crystal; symmetry; theory; result
PdCuAl2; Fm-3m; DFT (r2SCAN); "ε_2^inter(0.5 eV) 8.6; ε_2^inter(0.75 eV) 2.0; ε_2^inter(1 eV) 0.92; ε_2^inter(1.25 eV) 1.6; ε_2^inter(1.5 eV) 3.0; ε_2^inter(2 eV) 22"
Na₂Mn₃Cl₈; C2/m, monoclinic; r2SCAN+U shifted to the HSE06 gap; "static refractive index n(0) 1.70; electronic part of the relative permittivity (ε_el) 2.90; n at 589 nm 1.73; birefringence Δn at long wavelengths 0.016; birefringence value (Δn) at λ = 589 nm 0.017; V_d 42"
Fr2TeO2F4; C2/m; DFT (r2SCAN); energy separation ΔE to the next valence band 0.02 eV
YRh₆As₄; P6̄m2, hexagonal; DFT (r2SCAN); density of states at the Fermi level 0.49 per eV per atom
Ba₃MgSn₂O₉; P3̄m1, trigonal; DFT (r2SCAN); atomic volume 14.1 Å³ per atom
MgTaPt₆; P4/mmm, tetragonal; DFT (r2SCAN); worst-axis resistivity scaling figure of merit ρ_0 × λ 20.1 ×10⁻¹⁶ Ω m²
Ti₄NiGaN₂; P6̄m2, hexagonal; DFT (r2SCAN); bulk modulus B 183 GPa
GeOSe; I2₁2₁2₁, orthorhombic; DFT (r2SCAN); E_f -0.94 eV/atom